compound & symmetry & functional & remark & average of the 12 shortest interatomic distances from the Co site [Å] \\
\hline
NbFe2Co8 & C2/m & DFT-PBEsol & - & 2.496 \\
Co6InGa3Al2 & Cm & DFT-PBEsol & - & 2.613 \\
FePd4Co4 & C2/m & DFT-PBEsol & - & 2.598 \\
Fe4PtCo3 & C2/m & DFT-PBEsol & - & 2.521 \\
Co2Pd8Ga & C2/m & DFT-PBEsol & - & 2.659 \\
CrCo2 & Cm & DFT-PBEsol & - & 2.439 \\
PdCo4 & C2/m & DFT-r2SCAN & - & 2.542 \\
MnCo6 & C2/m & DFT-PBEsol & doubtful & 2.441 \\
CoPd2Ni6 & C2/m & DFT-PBEsol & - & 2.526 \\
Pd6Co & C2/m & DFT-r2SCAN & - & 2.721 \\
CoFe8Pt3 & P2/m & DFT-PBEsol & - & 2.575 \\